Computed values

Q: What does r2SCAN give for HfZrCuSi4 (Cmcm)?
A: The ε2^inter(3 eV) is 18 and the ε2^inter(5 eV) is 14.

Task: estimate the r2SCAN result for Sc2AuSi3 (Fmmm).
Answer: ε2^inter(0.5 eV) 47, ε2^inter(0.75 eV) 30, ε2^inter(1 eV) 26, ε2^inter(1.25 eV) 20, ε2^inter(1.5 eV) 22 and ε2^inter(2 eV) 23

Task: estimate the r2SCAN result for the palladium zirconium sulfide PdZr₃S₆ (R3̄, #148).
Answer: ε2^inter(0.5 eV) 16, ε2^inter(0.75 eV) 14, ε2^inter(1 eV) 13, ε2^inter(1.25 eV) 15, ε2^inter(1.5 eV) 12 and ε2^inter(2 eV) 5.9

Q: What does r2SCAN give for the hafnium zirconium silicide HfZr₂Si₂ (P4/mbm, #127)?
A: The ε2^inter(3 eV) is 13 and the ε2^inter(5 eV) is 12.

Task: estimate the r2SCAN result for the magnesium iridium silicide Mg₂Ir₂Si₃ (C2/m, #12).
Answer: ε2^inter(3 eV) 11 and ε2^inter(5 eV) 10

Q: What does r2SCAN give for the Pt-Cu-Al compound Pt₄CuAl₃ (I4/mmm, #139)?
A: The ε2^inter(0.5 eV) is 133, the ε2^inter(0.75 eV) is 72, the ε2^inter(1 eV) is 29, the ε2^inter(1.25 eV) is 19, the ε2^inter(1.5 eV) is 15 and the ε2^inter(2 eV) is 11.

Q: What does r2SCAN give for the calcium platinum silicide Ca₂Pt₃Si (P6₃/mmc, #194)?
A: The ε2^inter(3 eV) is 11 and the ε2^inter(5 eV) is 6.2.

Task: estimate the r2SCAN+rVV10 result for the Ba-Pt-Bi compound Ba₂PtBi₂ (C2/m, #12).
Answer: ε2^inter(3 eV) 9.7 and ε2^inter(5 eV) 7.4